Calculated properties

| compound | symmetry | case | method | remark | EA [eV] |
|---|---|---|---|---|---|
| TlInP2 | R3m | (11-20) surface, 4.3 Å film | DFT (PBE) | - | 3.89 |
| Na3YCl6 | R-3 | (11-20) surface, 10.5 Å film | r2SCAN meta-GGA | - | 2.29 |
| SeSn₃Te₂ | P3̄m1 | (101̄0) surface plane, 7.6 Å film | DFT-LDA | - | 4.65 |
| ordered Sc₀.₅In₀.₅N | - | (110)-oriented slab, about 9 Å thick ({100} on the underlying cubic axes) | DFT (PBEsol) | - | 3.79 |
| BSbO4 | I41/amd | (110) surface, 6.7 Å film | r2SCAN+D3(BJ)-ATM | - | 6.34 |
| SnPtS4 | P2/m | sheet, 1 layer | HSE06@PBE | - | 4.62 |
| ordered AlP₀.₇₅As₀.₂₅ | Cm | (010) surface plane, 3.9 Å film | PBE+D3(BJ) | - | 3.77 |
| wurtzite AlP | - | (112̄0) surface plane, 5.8 Å film | DFT-LDA | - | 4.51 |
| GeSe₂ | - | two-dimensional structure | HSE06 hybrid DFT | - | 4.07 |
| SnGeSSe | Pm | sheet, 4 layers | optB86b-vdW | doubtful | 4.40 |
| Al₂CTe | R3m | (112̄0) surface plane, 5.4 Å film | DFT (PBE) | - | 4.16 |
| BGaP₂ | R3m | (112̄0) surface plane, 3.5 Å film | r2SCAN meta-GGA | - | 4.05 |